| Crystal | Symmetry | Method | Result |
|---|---|---|---|
| Ru4NiGe5 | C2/m, #12 | GGA-PBEsol | mass density 10.24 g/cm3; mean NN distance 2.568 Å; unit-cell edge length a 12.61 Å; cell parameter along the b axis 4.246 Å; unit cell dimension c 5.191 Å; conventional unit-cell parameter β 105.4 degrees |
| Nb2VReS8 | Imm2 | rVV10 | mass density 4.968 g/cm3; mean NN distance 2.443 Å; unit-cell edge length a 3.267 Å; cell parameter along the b axis 24.49 Å; unit cell dimension c 5.676 Å; average of the 6 shortest interatomic distances from the Nb site 2.481 Å |